DFT results

Task: estimate the GGA-PBEsol result for LiNiSb (P-3m1).
Answer: density 6.31 g/cm³ and states at Fermi level 0.47 per eV per atom